Crystal & Space group & Method & Result \\
\hline
intermetallic UOs2 & Fd-3m, cubic & DFT (r2SCAN) & free-carrier plasma energy without interband screening 2.80 eV; energy of the lowest plasmon mode 16.15 eV; −Re(ε)/Im(ε) at a wavelength of 633 nm 0.22; solar-weighted absorptance of an optically thick sample 33 %; VLT (10 nm film) 15 %; absorptive part ε2 of the interband dielectric function averaged from 800 to 2500 nm 75 \\
intermetallic Pd2Pt3Ga & C2/m, monoclinic & DFT (r2SCAN) & free-carrier plasma energy without interband screening 4.84 eV; unscreened plasma energy (minimum over polarisation directions) 3.67 eV; −Re(ε)/Im(ε) at a wavelength of 633 nm 0.63; solar-weighted absorptance of an optically thick sample 29 %; VLT (10 nm film) 21 %; energy width ΔE of the hyperbolic window 0.00 eV \\